DFT results

| Formula | Space group | System | Functional | Remark | Result |
|---|---|---|---|---|---|
| Rb2PdH4 | P42/mnm | - | WC | doubtful: it includes the strain energy of another functional's geometry | ΔEf -0.30 eV atom⁻¹ |
| MoCrPt14 | P4/mmm | neutral Pt vacancy (site 3 of 5), 32-atom cell | PBEsol | doubtful | net magnetic moment of the simulation cell (spin only) 4.303 μ_B |
| Sc2IrPt (110) | P4/mmm, no. 123 | t_film = 6.8 Å | r2SCAN+SOC | - | workfunction 4.02 eV |
| GeSiO4 (001) | P21/c, no. 14 | t_film = 7.0 Å | AM05 | - | calculated min. direct gap 2.913 eV |
| NaBe4As3 | P4/mmm, no. 123 | neutral As vacancy (4-fold site), pure-element reservoirs, 64-atom supercell | PBEsol | - | formation enthalpy 2.55 eV |
| Sc2InN (10-10) | P63/mmc, no. 194 | t_film = 5.6 Å | r2SCAN | - | average nearest-neighbor distance 2.384 Å; film thickness (nucleus to nucleus) 6.634 Å; smallest interatomic separation 2.149 Å |
| B5PAs3Sb | R3m | neutral B vacancy (next to 1 As and 3 Sb), 40-atom cell | r2SCAN | - | mean outward NN displacement Δr around the defect -0.045 Å; maximum change in position of a host atom 0.070 Å |
| Pd3AuSn2Sb6 (0001) | R-3, no. 148 | t_film = 11.3 Å | HSE06 | - | workfunction 4.34 eV |